Computed values

With r²SCAN, we obtain for TaRuCoAl (space group P4mm) a density of states within about 0.2 eV of the Fermi level of 0.498 states/eV per atom and a mean Fermi velocity of 3.113 10⁵ m/s.

With vdW-DF, we obtain for PtAl4 (space group Ccce) (remark: doubtful: the k-mesh, or the interpolation on it, may be too coarse) a density of states within about 0.2 eV of the Fermi level of 0.400 states/eV per atom.

Calculations on TaMoS4 (space group P-6m2) (-0.5% biaxial strain in the (0001) plane) with PBE+D3(BJ) yield a density of states within about 0.2 eV of the Fermi level of 0.386 states/eV per atom, an energy relative to the unstrained cell of 0.793 meV/atom and a mean in-plane stress, positive in tension of -1.383 GPa.

With r²SCAN, we obtain for HfAu2 (space group No. 139) a density of states within about 0.2 eV of the Fermi level of 0.473 states/eV per atom and a mean Fermi velocity of 3.308 10⁵ m/s.

With LDA, we obtain for ordered TiSi0.5Ge0.5 (space group No. 47) (ε_[001] = -2%, uniaxial) a density of states within about 0.2 eV of the Fermi level of 0.565 states/eV per atom, an energy relative to the unstrained cell of 1.681 meV/atom and a uniaxial stress, positive in tension of -1.517 GPa.

With GGA-PBE, we obtain for ordered W0.5Mo0.5GeSi (space group No. 65) (+0.75% shear, axes [100] and [010]) a density of states within about 0.2 eV of the Fermi level of 0.164 states/eV per atom, an energy relative to the unstrained cell of 0.441 meV/atom and a shear stress of 1.274 GPa.

With GGA-PBEsol, we obtain for YZnNi4 (space group Cmmm) a density of states within about 0.2 eV of the Fermi level of 0.663 states/eV per atom.

Calculations on NiCu2Li (space group No. 123) with r²SCAN yield a density of states within about 0.2 eV of the Fermi level of 0.472 states/eV per atom and a mean Fermi velocity of 5.039 10⁵ m/s.

Calculations on ordered Sn0.25Si0.25Ge0.5 (space group No. 156) (ε_[11-20] = +3%, uniaxial) with LDA+SOC yield a density of states within about 0.2 eV of the Fermi level of 0.077 states/eV per atom.

Calculations on SnCd2Te3 (space group No. 139) with GGA-PBEsol yield a density of states within about 0.2 eV of the Fermi level of 0.279 states/eV per atom.

Calculations on ThCd2 (space group No. 191) with LDA (remark: doubtful) yield a density of states within about 0.2 eV of the Fermi level of 0.823 states/eV per atom and a mean Fermi velocity of 4.445 10⁵ m/s.

With GGA-PBE, we obtain for ordered V3Ge0.5Si0.5 (space group No. 200) (ε_[001] = -1.2%, uniaxial) a density of states within about 0.2 eV of the Fermi level of 1.413 states/eV per atom, an energy relative to the unstrained cell of 0.898 meV/atom and a uniaxial stress, positive in tension of -2.347 GPa.

Calculations on LaRhAs (space group I41md) (+3% uniaxial strain along [110]) with GGA-PBEsol yield a density of states within about 0.2 eV of the Fermi level of 0.571 states/eV per atom, an energy relative to the unstrained cell of 5.268 meV/atom and a uniaxial stress, positive in tension of 2.616 GPa.

With LDA, we obtain for cubic LuCu5 (under biaxial strain of +2% in the (001) plane, other dimensions fixed) a density of states within about 0.2 eV of the Fermi level of 0.555 states/eV per atom.

Calculations on Pd (space group No. 225) with GGA-PBEsol yield a density of states within about 0.2 eV of the Fermi level of 2.125 states/eV per atom, a mean Fermi velocity of 2.948 10⁵ m/s, a shear modulus (Hill average) of 50.89 GPa, a Young's modulus (Hill average) of 141.0 GPa, an elastic constant C11 of 243.7 GPa and an elastic constant C12 of 185.7 GPa. When Pd (Fm-3m) is measured, the shear modulus is 43.6 GPa (fcc, 298 K, annealed), the Young's modulus is 112 GPa, the C11 is 227.1 GPa (cubic, single crystal) and the C12 is 176 GPa (cubic, single crystal).

With LDA, we obtain for GaBNP (space group No. 156) (at p = 2 GPa) a density of states within about 0.2 eV of the Fermi level of 0.155 states/eV per atom and a mean Fermi velocity of 12.00 10⁵ m/s.

With revPBE, we obtain for IrCoSi4 (space group No. 166) (at p = 2 GPa) a density of states within about 0.2 eV of the Fermi level of 0.328 states/eV per atom.

Calculations on ordered In0.5Al0.5As0.25Sb0.75 (space group No. 44) (at p = 1 GPa) with r²SCAN yield a density of states within about 0.2 eV of the Fermi level of 0.444 states/eV per atom.

Calculations on NbWCN (space group No. 51) (under biaxial strain of -4.5% in the (001) plane) with GGA-PBE yield a density of states within about 0.2 eV of the Fermi level of 0.223 states/eV per atom, an energy relative to the unstrained cell of 101.5 meV/atom and a mean in-plane stress, positive in tension of -36.38 GPa.

Calculations on Fe2Co3Ag3 (space group No. 99) (uniaxially strained by +1.5% along [001], zero transverse strain) with r2SCAN+rVV10 yield a density of states within about 0.2 eV of the Fermi level of 0.633 states/eV per atom and a largest spin moment on one atom of 3.139 μB.

With GGA-PBE, we obtain for B1 InN (at p = 3 GPa) (remark: doubtful) a density of states within about 0.2 eV of the Fermi level of 0.011 states/eV per atom.

Calculations on FeCo2Pt (space group Fm-3m) (on the lattice of FeCo2Ge) with LDA yield a density of states within about 0.2 eV of the Fermi level of 1.561 states/eV per atom, a mean Fermi velocity of 2.144 10⁵ m/s, a spin polarisation near the Fermi level of -47.12 % and a largest spin moment on one atom of 2.428 μB.

With GGA-PBE, we obtain for NbOsCo3Cu3 (space group P-4m2) a density of states within about 0.2 eV of the Fermi level of 1.037 states/eV per atom, a spin polarisation near the Fermi level of -19.87 % and a largest spin moment on one atom of 1.033 μB.

With revTPSS, we obtain for Sr2TiNbO6 (space group No. 123) a density of states within about 0.2 eV of the Fermi level of 0.212 states/eV per atom.